Computed values

α-cristobalite SiO2(101) with 4.9 single silanols per nm², reaction O-BH2* + H2O → O-BH(OH)* + H2 (co-reactant's ligand exchange; following O-H* + BH3 → O-BH2* + H2; the grafted B is bonded to one O of the surface), 1.63 nm² cell by transition-state theory on HSE06-D3(BJ)//r2SCAN+rVV10 with a CCSD(T) cluster correction (remark: r2SCAN+rVV10 missed its lab check on barriers) => base-10 logarithm of the forward reaction rate (s⁻¹ per vacant site) for the gaseous reactant at 1 Torr and 100 °C -2.1, base-10 logarithm of the forward reaction rate (s⁻¹ per vacant site) for the gaseous reactant at 1 Torr and 200 °C -1.7, base-10 logarithm of the forward reaction rate (s⁻¹ per vacant site) for the gaseous reactant at 1 Torr and 300 °C -1.4, base-10 logarithm of the forward reaction rate (s⁻¹ per vacant site) for the gaseous reactant at 1 Torr and 400 °C -1.2, base-10 log of the elementary-step rate constant, in s⁻¹, from the adsorbed initial state at 100 °C 0.2, base-10 log of the elementary-step rate constant, in s⁻¹, from the adsorbed initial state at 200 °C 2.7